When Mg4AsSe2I (space group I-4) is calculated with PET-OMat-S (machine-learned potential), the elastic constant C44 is 18.89 GPa, the highest zone-centre vibration of the computed cell is 311.4 cm⁻¹, the Poisson's ratio (Hill average) is 0.325, the longitudinal speed of sound in a polycrystal is 4.162 km/s, the transverse speed of sound in a polycrystal is 2.121 km/s and the elastic Debye temperature is 229.2 K. We ran DFT (LDA) on a (100)-oriented HfTiSi4 surface (space group Pmma) (9.0 Å thick film) and found that its density of states within about 0.2 eV of the Fermi level is 0.373 states/eV per atom. When MgMnHfSe4 (space group Imma) is calculated with hybrid DFT (HSE06), the calculated widest gap near the Fermi level is 0.858 eV, the calculated gap between filled and empty levels is 0.858 eV and the largest spin moment on one atom is 4.576 μB. Experimentally, bulk Au2Al (phase not stated) has a band gap of 0 eV (metallic, no gap). When a (010)-oriented Au2Al surface (space group Cmc21) (8.9 Å thick film) is calculated with HISS, the calculated band gap is 0.0 eV. We ran r2SCAN+D3(BJ)-ATM on a (10-10)-oriented MgY4Zn2Al surface (space group R-3m) (4.4 Å thick film) and found that its surface energy is 1.3 J/m2. When a (001)-oriented Sc2SbSe surface (space group Pnma) (13.4 Å thick film) is calculated with DFT (r2SCAN), the density of states within about 0.2 eV of the Fermi level is 0.843 states/eV per atom. We ran DFT (r2SCAN) on a (010)-oriented distrontium cerate surface (space group Pbam) (10.3 Å thick film) and found that its ionization energy is 4.4 eV. We ran MVS on a neutral Ta-on-Mo antisite defect (Ta_Mo) in TaMo2 (space group I4/mmm) (supercell size: 27 atoms) and found that its density of states within about 0.4 eV of the Fermi level is 0.498 states/eV per atom.